Computed values

Task: estimate the MACE-MPA-0 (machine-learned potential) result for MgGeZn4O6 (No. 156).
Answer: E_f -1.64 eV per atom

Task: estimate the PET-OMat-S (machine-learned potential) result for RuNbN2 (P2/m).
Answer: lowest optical phonon frequency at Γ (imaginary shown as negative) -226.1 1/cm